Simulation summary

## CuTaWO7 in P1
r²SCAN+rVV10 results
crystal density: 7.00 g/cm3
energy relative to competing phases: 179 meV/atom
E_coh: 6.10 eV atom⁻¹

## BaAl2Ge in Pnma
r2SCAN results
E_f: -0.46 eV atom⁻¹

## MgSc2WO4N2 in P1
HSE06 results
theoretical smallest direct band-gap energy Eg,dir: 4.20 eV
bandgap calculated with spin–orbit coupling (SOC): 3.99 eV

## CTeO5 in C2/c
r²SCAN+rVV10 results
net magnetic moment μ: 0.00 Bohr magnetons per atom

## CsCe(BO3)(CO3) in Cc
r²SCAN+rVV10 results
E_f: -2.56 eV atom⁻¹

## AgVF7 in Imma
r2SCAN results
maximum local moment m_max: 0.46 μB
saturation magnetization: 0.00 T
energy change from FM to the most stable non-FM ordering: -73 meV per magnetic atom

## LaMnFeCrN4 in P1
r2SCAN results
volume: 12.7 Å^3/atom

## BiCu4O3 in P4/nbm
r²SCAN+rVV10 results
volume: 12.8 Å^3/atom

## AcMn2Si2 in I4/mmm
r2SCAN results
bulk modulus B: 80 GPa

## Ti2Ni3Bi3 in Fdd2
r²SCAN+rVV10 results
crystal density: 9.37 g/cm3
energy relative to competing phases: 60 meV/atom
E_coh: 4.28 eV atom⁻¹
electronic DOS g(EF): 0.46 per eV per atom

## V4Pd5Cu in P4/m, double counting: fixed, bands: pbesol, kelvin: 600
PBEsol+DMFT at 600 K with a fixed double counting, paramagnetic results
paramagnetic DMFT band gap: 0.0 eV
mass enhancement m*/m from DFT+DMFT: 1.88
DMFT electronic specific heat coefficient per formula unit: 59.4 mJ/(mol K²)
maximum persistent local magnetic moment along one axis in the paramagnetic state (DMFT): 1.10 μB
max. local √⟨m_z²⟩ (DMFT): 2.25 μB

## Ag4Cu5O10 in P2/m
r2SCAN results
crystal density: 6.32 g/cm3
energy relative to competing phases: 46 meV/atom
E_coh: 3.59 eV atom⁻¹
electronic DOS g(EF): 0.42 per eV per atom

## Yb2MnFeO6 in P21/c
r2SCAN results
remark: not an altermagnet
spin polarisation of the current along its most favourable direction: 0.00 %
maximum altermagnetic spin splitting: 0.00 eV
average altermagnetic spin splitting: 0.000 eV

## Sc2Te2S in Fddd
r²SCAN+rVV10 results
net magnetic moment μ: 0.00 Bohr magnetons per atom

## Cu3Te4Cl4 in Cmce
optB86b-vdW results
maximum local moment m_max: 0.37 μB
saturation magnetization: 0.00 T
energy change from FM to the most stable non-FM ordering: -13 meV per magnetic atom

## VMo2Ge2 in P4/mbm
r2SCAN results
maximum local moment m_max: 1.58 μB
saturation magnetization: 0.00 T
absolute spin polarisation at the Fermi level: 0.00 %
energy change from FM to the most stable non-FM ordering: -45 meV per magnetic atom

## NaAgFe2S4 in Pc
r2SCAN results
bulk modulus B: 28 GPa

## Sc2AlN3 in P3m1
r2SCAN results
remark: the magnetic order is undecided
net magnetic moment μ: 0.01 Bohr magnetons per atom

## Mg6Ni18Ge8Si7 in Pm-3, spin polarization neglected
r2SCAN results
crystal density: 6.64 g/cm3
E_coh: 4.40 eV atom⁻¹
electronic DOS g(EF): 0.399 per eV per atom

## V6InSb in Pm-3
r2SCAN results
E_f: -0.12 eV atom⁻¹

## SrB2O3(OH)2 in P31m
r²SCAN+rVV10 results
net magnetic moment μ: 0.00 Bohr magnetons per atom

## Y2(BF4)F5 in P21/m
r²SCAN+rVV10 results
E_f: -3.96 eV atom⁻¹

## BiMoO4 in C2/c
HSE06 results
theoretical band-gap energy: 0.00 eV

## Ti3MnC4 in Pm-3m
r2SCAN results
bulk modulus B: 248 GPa

## WBO4 in I41/a
r²SCAN+U results
crystal density: 9.02 g/cm3
energy relative to competing phases: 209 meV/atom

## V2FeIr in Pmmm
r2SCAN results
crystal density: 10.98 g/cm3
energy relative to competing phases: 40 meV/atom
E_coh: 5.68 eV atom⁻¹
electronic DOS g(EF): 0.69 per eV per atom

## Sc2NiCu in Pm-3m, (100) surface, spin polarization neglected
r2SCAN results
specific surface energy: 1.69 J/m2

## Ba2MnSi2O7I in P4bm
HSE06 results
maximum local moment m_max: 3.23 μB
saturation magnetization: 0.00 T
energy change from FM to the most stable non-FM ordering: -69 meV per magnetic atom

## B2OS2 in P-3m1, no spin
r²SCAN+rVV10 results
crystal density: 2.61 g/cm3
E_coh: 5.48 eV atom⁻¹

## Nb3Fe10Ga7 in Immm, (011) surface
r2SCAN results
specific surface energy: 1.92 J/m2

## HfN in P63/mmc, spin polarization neglected
r2SCAN results
crystal density: 13.75 g/cm3
E_coh: 7.49 eV atom⁻¹
electronic DOS g(EF): 0.10 per eV per atom
observed: HfN (NaCl type, Fm-3m): density = 13.8 g/cm³ (X-ray density), cohesive energy = 7.99 eV per atom

## CsPF6 in F-43m
HSE06 results
theoretical band-gap energy: 9.55 eV